First-principles data

Calculations on bis(ethylbenzene)molybdenum adsorbed on a full inhibitor layer of pyridine (bound by pyridine → C5H4N* + ½ H2; 4.5 per nm²) on clean (100)-oriented TiN surface (1.78 nm² periodic slab, gas held at 10 Pa) with transition-state theory on rev-vdW-DF2//r2SCAN+rVV10 (remark: not checked against measurements; a structure isn't fully relaxed; its electronic state is in doubt; with estimated vibrations) yield a log10(equilibrium coverage) of the molecularly adsorbed species at 250 °C, as a fraction of sites and with reactions neglected of -9.7.

With transition-state theory on HSE06-D3(BJ)//r2SCAN+rVV10, we obtain for tetrakis(dimethylamido)hafnium adsorbed on a full inhibitor layer of pivalic acid (bound by tBuCOOH + OH* → C5H9O2* + H2O; 3.3 per nm²) on amorphous HfO2 surface with an OH density of 6.7 nm⁻² (1.19 nm² periodic slab, gas held at 10 Pa) (remark: not checked against measurements; one patch of a glass that a learned potential made; with estimated vibrations) a log10(equilibrium coverage) of the molecularly adsorbed species at 250 °C, as a fraction of sites and with reactions neglected of -9.7.

With transition-state theory on rev-vdW-DF2//r2SCAN+rVV10, we obtain for tetrakis(tert-butoxo)hafnium adsorbed on a full inhibitor layer of pyridine (bound by pyridine → C5H4N* + ½ H2; 4.7 per nm²), less one molecule per cell, on bare W(110) slab (1.48 nm² periodic slab, gas held at 10 Pa) (remark: not checked against measurements; with estimated vibrations) a log10(equilibrium coverage) of the molecularly adsorbed species at 250 °C, as a fraction of sites and with reactions neglected of -6.9.

Calculations on pyrrole adsorbed on methylated amorphous SiO2 (a model of SiOCH), with 2.8 Si-CH3 and 1.4 OH per nm² (1.45 nm² cell, gas at 10 Pa) with transition-state theory on rev-vdW-DF2//r2SCAN+rVV10 (remark: not checked against measurements; one patch of a glass that a learned potential made; the slab may have a lower form) yield a log10(equilibrium coverage) of the molecularly adsorbed species at 250 °C, as a fraction of sites and with reactions neglected of -6.7.

Calculations on (cyclopentadienyl)tris(dimethylamido)hafnium adsorbed on a full inhibitor layer of methanethiol (bound by MeSH → CH3S* + ½ H2; 6.3 per nm²), less one molecule per cell, on bare Ru(0001) slab (1.57 nm² periodic slab, gas held at 10 Pa) with transition-state theory on r2SCAN+rVV10 (remark: not checked against measurements; with estimated vibrations) yield a log10(equilibrium coverage) of the molecularly adsorbed species at 250 °C, as a fraction of sites and with reactions neglected of -8.6.

With transition-state theory on ωB97M-V//r2SCAN+rVV10, we obtain for dicarbonyl(methylcyclopentadienyl)(nitrosyl)molybdenum adsorbed on a full inhibitor layer of aniline (bound by aniline + OH* → C6H6N* + H2O; 4.5 per nm²), less one molecule per cell, on amorphous Al2O3 surface with an OH density of 7.2 nm⁻² (1.11 nm² periodic slab, gas held at 10 Pa) (remark: not checked against measurements; one patch of a glass that a learned potential made; the slab has a lower form; with estimated vibrations) a log10(equilibrium coverage) of the molecularly adsorbed species at 250 °C, as a fraction of sites and with reactions neglected of -7.9.

Calculations on trichloro(propyl)silane adsorbed on bare Mo(110) slab (1.12 nm² periodic slab, gas held at 10 Pa) with transition-state theory on rev-vdW-DF2//r2SCAN+rVV10 (remark: this method missed its lab check on desorption) yield a log10(equilibrium coverage) of the molecularly adsorbed species at 250 °C, as a fraction of sites and with reactions neglected of -5.6.

With transition-state theory on HSE06-D3(BJ)//r2SCAN+rVV10, we obtain for tetrakis(tert-butoxo)hafnium adsorbed on a full inhibitor layer of acetylacetone (enol) (bound by Hacac + NH2* → C5H7O2* + NH3; 3.4 per nm²) on a-Si3N4 with 4.3 NH2/nm² and 4.3 NH/nm² (1.16 nm² periodic slab, gas held at 10 Pa) (remark: not checked against measurements; crowded by its periodic images; one patch of a glass that a learned potential made; the slab has a lower form; with estimated vibrations) a log10(equilibrium coverage) of the molecularly adsorbed species at 250 °C, as a fraction of sites and with reactions neglected of -8.2.

Calculations on MoCl5 adsorbed on a full inhibitor layer of 3-hexyne (bound by hexyne → C6H9* + ½ H2; 2.7 per nm²), less one molecule per cell, on bare Cu(111) slab (1.48 nm² periodic slab, gas held at 10 Pa) with transition-state theory on r2SCAN+rVV10 (remark: not checked against measurements; the inhibitors move aside, over an unknown barrier; with estimated vibrations) yield a log10(equilibrium coverage) of the molecularly adsorbed species at 400 °C, as a fraction of sites and with reactions neglected of 0.0.